Calculated properties

| Formula | Space group | Theory | CIELAB lightness L* | CIELAB red-green coordinate a* | b* coordinate in CIELAB colour space | Colour coordinate C* (CIELAB) |
|---|---|---|---|---|---|---|
| SrPtAl<sub>3</sub> | Pnma | r2SCAN meta-GGA | 76 | 0.00 | 2 | 2 |
| Ti<sub>4</sub>RhC<sub>2</sub>S | P-6m2 | r2SCAN meta-GGA | 76 | -4 | 4 | 6 |
| Ca<sub>2</sub>PtZn<sub>5</sub> | Cmcm | r2SCAN meta-GGA | 87 | -2 | 5 | 5 |
| B1 ScSe | - | r2SCAN meta-GGA | 73 | 6 | 70 | 70 |
| SrZrTaIr<sub>2</sub> | I-4m2 | r2SCAN meta-GGA | 69 | 5 | -3 | 6 |
| Ca5Al5Sn | P-6m2 | r2SCAN meta-GGA | 80 | -3 | 2 | 4 |
| NdPd2Si2 | I4/mmm | r2SCAN meta-GGA | 76 | 1 | 15 | 15 |
| BaSrAu<sub>2</sub> | Amm2 | r2SCAN meta-GGA | 67 | 14 | 9 | 17 |
| SrAgZn | Imm2 | r2SCAN meta-GGA | 87 | -4 | -1 | 4 |
| RhPdP | F-43m | r2SCAN meta-GGA | 78 | 0.00 | 20 | 20 |
| Sc<sub>5</sub>Pd<sub>4</sub>Sn | P4/mmm | r2SCAN meta-GGA | 73 | 2 | 12 | 13 |
| Ca<sub>2</sub>Ir<sub>4</sub>AlSi<sub>3</sub> | P-4m2 | r2SCAN meta-GGA | 77 | 3 | 2 | 3 |
| VRh<sub>8</sub> | I4/mmm | r2SCAN meta-GGA | 91 | 0.00 | 1 | 1 |
| SrPtBi<sub>2</sub> | Cmcm | r2SCAN+rVV10 | 73 | 2 | 4 | 4 |
| Ba<sub>2</sub>Au<sub>5</sub>Ge | Imm2 | r2SCAN meta-GGA | 74 | -2 | 1 | 2 |
| Sc<sub>2</sub>MgIr<sub>3</sub> | Cmmm | r2SCAN meta-GGA | 79 | 2 | 13 | 13 |